DFT results

Crystal  Symmetry  Functional  Result
La₅ScZn₆  Immm, no. 71  DFT (r2SCAN)  imaginary part of the interband dielectric function at 3 eV 9.0; imaginary part of the interband dielectric function at 5 eV 6.7
SrGa2Se4  I422  r²SCAN+rVV10  heat of formation -1.22 eV/atom
SrCaGaSn  Amm2, no. 38  DFT (r2SCAN)  absolute value of the nuclear quadrupole coupling constant of calcium 0.611 MHz; highest zero-field quadrupole resonance frequency of the Ca nuclei 0.124 MHz; zz component of the Ga electric-field-gradient tensor in its principal axis system -1.75 ×10²¹ V/m²; asymmetry parameter of the electric field gradient at Ga 0.18; absolute value of the nuclear quadrupole coupling constant of gallium 7.22 MHz; highest zero-field quadrupole resonance frequency of the Ga nuclei 3.63 MHz
La₂Pd₄Sn₃Ge  P-4m2, no. 115  DFT (r2SCAN)  lightness (L*) 77; CIELAB a* -4; CIELAB b* 21; CIELAB chroma C* 21
Ca2NiZn2P3  P63/mmc  DFT (r2SCAN)  Ca 3d partial density of states at the Fermi level per eV per Ca atom 0.10; Ni 3d partial density of states at the Fermi level per eV per Ni atom 1.11; Zn 3d partial density of states at the Fermi level per eV per Zn atom 0.001; P 3p partial density of states at the Fermi level per eV per P atom 0.19
MnV₄Se₈  F-43m, no. 216  DFT (r2SCAN)  pressure derivative of the band gap 4.3 meV/GPa; calculated volumetric deformation potential of the energy gap -0.26 eV; calculated slope of the minimum direct gap vs. ln(V/V0) -0.26 eV; d ln μ/d ln V of the magnetic moment μ 0.33; modulus of hydrostatic compression 61.4 GPa
TaPd₄Au₄  I4/mmm, no. 139  DFT (r2SCAN)  Ta 5d partial density of states at the Fermi level per eV per Ta atom 0.89; Pd 4d partial density of states at the Fermi level per eV per Pd atom 0.15; Au 5d partial density of states at the Fermi level per eV per Au atom 0.084
CsRbAuCl  R3m  r²SCAN+rVV10  Cs 5p electron count per atom (filled states) 6.0; centroid of the occupied Cs 5p PDOS (E_VBM = 0) -7.46 eV; Rb 4p electron count per atom (filled states) 6.0; centroid of the occupied Rb 4p PDOS (E_VBM = 0) -9.84 eV; Au 5d electron count per atom (filled states) 10; centroid of the occupied Au 5d PDOS (E_VBM = 0) -1.17 eV
La2NiGa3  Fmmm  DFT (r2SCAN)  zz component of the Ni electric-field-gradient tensor in its principal axis system 5.85 ×10²¹ V/m²; asymmetry parameter of the electric field gradient at Ni 0.06; absolute value of the nuclear quadrupole coupling constant of nickel 22.9 MHz; highest zero-field quadrupole resonance frequency of the Ni nuclei 11.5 MHz
CoRuRh₆  P4/mmm, no. 123  DFT (r2SCAN)  ρλ along the worst axis 7.56 ×10⁻¹⁶ Ω m²
Ti₃NTe  Cmcm, no. 63  DFT (r2SCAN)  ⟨V_Bader⟩(Ti) 11.4 Å³; ⟨V_Bader⟩(N) 12.2 Å³; ⟨V_Bader⟩(Te) 28.8 Å³
BaNd₂MnS₅  I4/mcm, no. 140  DFT (r2SCAN)  B/G 1.91; longitudinal elastic wave velocity (vl) 4.66 km s⁻¹; transverse elastic wave velocity vt 2.59 km s⁻¹; mean sound speed 2.88 km s⁻¹; ΘD 298 K; theoretical minimum κL 0.66 W/m·K
Tl₂WCl₈  C2/m, no. 12  hybrid DFT (HSE06)  calculated Eg 0.39 eV
Cs₂AgFeBr₆  Fm-3m, no. 225  r²SCAN+U+rVV10 shifted to the HSE06 gap  zero-frequency electronic refractive index 2.24; ε_inf 5.03; refractive index at 589 nm 2.98; energy at which direct absorption first reaches 1 per micrometre 2.20 eV; calculated offset of the absorption onset above the band gap 0.63 eV; energy at which direct absorption first reaches 10 per micrometre 2.25 eV
AgScTe2  P-4m2  r²SCAN+rVV10  zz component of the Ag electric-field-gradient tensor in its principal axis system 1.79 ×10²¹ V/m²; asymmetry parameter of the electric field gradient at Ag 0.00; zz component of the Sc electric-field-gradient tensor in its principal axis system 1.36 ×10²¹ V/m²; asymmetry parameter of the electric field gradient at Sc 0.00; absolute value of the nuclear quadrupole coupling constant of scandium 7.24 MHz; highest zero-field quadrupole resonance frequency of the Sc nuclei 1.55 MHz
Ba₃LaAu₄  Pm, no. 6  DFT (r2SCAN)  zz component of the La electric-field-gradient tensor in its principal axis system 7.35 ×10²¹ V/m²; asymmetry parameter of the electric field gradient at La 0.24; absolute value of the nuclear quadrupole coupling constant of lanthanum 36.6 MHz; highest zero-field quadrupole resonance frequency of the La nuclei 7.80 MHz
C₁₇H₁₁NdO₁₁  P-1, no. 2  r²SCAN+rVV10  heat of formation -0.74 eV/atom
Au₈GaGe₂  P2/m, no. 10  DFT (r2SCAN)  Fermi-level density of states 0.32 per eV per atom
Sr2Ag3Al  Cm  DFT (r2SCAN)  optical dielectric constant (real part, 633 nm) -8.2; optical dielectric constant (imaginary part, 633 nm) 15
Na₂PbCeSe₄  P2/m, no. 10  r²SCAN+rVV10  zz component of the Pb electric-field-gradient tensor in its principal axis system 3.74 ×10²¹ V/m²; asymmetry parameter of the electric field gradient at Pb 0.23
Sc5Zr4Zn  P4/mmm  DFT (r2SCAN)  Fermi-level density of states 1.02 per eV per atom
Y6Au2Se  P21/c  DFT (r2SCAN)  ⟨V_Bader⟩(Y) 22.7 Å³; ⟨V_Bader⟩(Au) 42.7 Å³; ⟨V_Bader⟩(Se) 30.3 Å³
Y₂Bi₄S₉  P-3c1, no. 165  r²SCAN+rVV10  average volume per atom 26.4 Å³/atom
C₁₆H₁₂ClN₃S  P-1, no. 2  r²SCAN+rVV10  electron effective mass me* at 7° to [110] 4.8 m_0; electron effective mass me* at 16° to [1−10] 36 m_0
BaYAuTe3  Cmcm  r²SCAN + SOC  spin-orbit-induced spin splitting in the valence band 0.00 meV; k-linear spin-splitting coefficient of the valence band 0.00 eV Å; spin-orbit-induced spin splitting in the conduction band 0.00 meV; conduction-band spin-splitting coefficient α 0.00 eV Å
SrPd₃Al₂  P6/mmm, no. 191  DFT (r2SCAN)  shear elastic modulus 53.0 GPa; tensile modulus 137 GPa; Poisson's ratio ν 0.29; density 6.91 g/cm³; modulus of hydrostatic compression 107 GPa; universal elastic anisotropy index 0.05
CsLaCuCl₅  C2/c, no. 15  r²SCAN+rVV10  hull distance 107 meV/atom; atomisation energy per atom 4.06 eV/atom; density 3.30 g/cm³
BaCaAuZn  Amm2, no. 38  DFT (r2SCAN)  average QTAIM charge of Ba 1.09 e; average QTAIM charge of Ca 1.32 e; average QTAIM charge of Au -1.66 e; average QTAIM charge of Zn -0.75 e
MgRu2Ge  Cmcm  DFT (r2SCAN)  ⟨V_Bader⟩(Mg) 5.3 Å³; ⟨V_Bader⟩(Ru) 19.9 Å³; ⟨V_Bader⟩(Ge) 13.9 Å³
YP₅  P2₁/m, no. 11  DFT (r2SCAN)  effective mass of holes at 14° to the a-axis 0.55 m_0; mh* along b 0.72 m_0; hole eff. mass (14° from ab-plane normal) 1.5 m_0
Cu4P  I-42m  DFT (r2SCAN)  spectral width of the hyperbolic regime 0.01 eV; average interband contribution to Im(ε) in the 800–2500 nm range 20
BiScRuO₆  P-31c, no. 163  DFT (r2SCAN)  bulk modulus K 122 GPa